Simulation summary

Calculations on ordered HgS0.2Se0.2Te0.6 (Cm, #8) with PBEsol yield a B0 of 46 GPa.
With r²SCAN, we obtain for ordered CaCd1.5Zn0.5O3 (C2, #5) a θD^el of 244.9 K.
With PET-OMAD-S (machine-learned potential), we obtain for RuAl7 (P4/mmm, #123) a C44 of 33.65 GPa, a Hill-averaged Poisson ratio of 0.332, a longitudinal sound speed in the polycrystalline material of 6.230 km/s, a transverse elastic wave velocity in the polycrystal of 3.122 km/s and a θD^el of 422.1 K.
With PBEsol, we obtain for BaSrPtSi (R3m, #160) a min. optical phonon freq. at Γ (imag. as negative) of 65.50 1/cm, a basal-plane resistivity due to electron-phonon scattering at 300 K of 60.79 μΩ cm, a phonon-limited electrical resistivity ρc at 300 K of 604.7 μΩ cm, an electron-phonon interaction constant lambda of 0.311 and an electron mean free path (EMFP) at 300 K of 4.570 nm.